Computed values

| Formula | Space group | Case | Theory | Result |
|---|---|---|---|---|
| ordered InSb0.75As0.25 | P-43m | - | PBE+D3(BJ) | enthalpy of formation -0.1 eV atom⁻¹ |
| PbI2 | P63mc | sheet, 1 layer | PBE+D3(BJ) | mean NN distance 3.245 Å; vertical height h between the lowest and highest atoms 3.812 Å; lattice parameter a 4.549 Å |
| Co3Ni2 | C2/m | - | MEAM (force field) | Voigt–Reuss–Hill shear modulus 86.61 GPa; E_VRH 227.1 GPa; polycrystalline Poisson's ratio ν (Hill average) 0.311; polycrystalline longitudinal elastic wave velocity v_l 5.975 km/s; transverse acoustic velocity v_T in polycrystalline form 3.128 km/s; Debye temperature (elastic) 467.9 K |
| ordered ZrS1.5Te0.5 | P3m1 | - | PBE+D3(BJ) | lattice parameter a 3.595 Å; cell length c 12.51 Å |